Simulation summary

Formula, Symmetry, System, Theory, Remark, Substitution energy [eV]
PdWP2, P63/mmc, "S substituting for P, 1 in 16", DFT-r2SCAN, -, -0.01
ScZn3InO6, R3m, "substitutional Al on the Zn site (site 3 of 3), 1 out of 9", DFT-HSE06, doubtful: it includes the strain energy of another functional's geometry, -2.42
orthorhombic perovskite KNbO3, -, "substitutional Ru on the Nb site, 1 out of 8", DFT-PBEsol, -, 6.92
Sc2TiRu3Si3, Cm, "substitutional As on the Si site (next to 3 Ru, 4 Sc and 2 Ti), 1 out of 9", AM05, doubtful: it includes the strain energy of another functional's geometry, -0.25
KTe3O6F, R-3, "substitutional Sr on the K site, 1 out of 4", SOGGA, -, -0.73
hexagonal FeGe, P6/mmm, "Ta substituting for Ge (site 2 of 2), 1 in 18", PET-OMat-S (machine-learned potential), -, 0.72
4Ha-TaSe2, -, "substitutional Sr on the Ta site (site 3 of 3), 1 out of 16", HSE06+D3(BJ), "doubtful: the cells may differ in a second way, such as a distortion that only some of them made, so their differences needn't come from the stated change", 1.97
CsSrCl3, P4/mbm, "substitutional Se on the Cl site (2-fold site), 1 out of 18", r²SCAN+rVV10, -, 3.38
Sn3PtS4Se4, Pm, "substitutional Sb on the Sn site (next to 3 S and 3 Se), 1 out of 6", DFT (LDA), doubtful: it includes the strain energy of another functional's geometry, 1.03
Ga2AlP3, Pm, "substitutional Si on the Al site (site 1 of 2), 1 out of 4", r²SCAN+D3(BJ)-ATM, -, 2.03
MgAg2GeS4, Pmn21, "Si substituting for Ge, 1 in 4", DFT-r2SCAN, -, -1.05
HfRhGe, P31m, "Ga substituting for Ge (next to 3 Hf and 6 Rh), 1 in 9", DFT-r2SCAN, -, -0.04